low-density amorphous InGaZnO4 (5.24 g/cm³), O atom (bonded to 1 In and 2 Ga at 1.82 to 2.05 Å), defect-free, quenched sample 5 by r2SCAN (remark: such values missed their lab check; a learned potential made the glass) → C_Q (e²qQ/h) of ¹⁷O 5.05 MHz, quadrupolar asymmetry 0.21